r2SCAN+rVV10 gives monoclinic (P21/c) HfO2 with Eu on 18.8% of the cation sites and compensating vacancies on 4.69% of the O sites (stress-free, one quasi-random Hf26Eu6O61 cell) a mean Born effective charge of Eu of 3.96 e, a mean Born effective charge of Hf of 5.05 e and a mean Born effective charge of O of -2.54 e.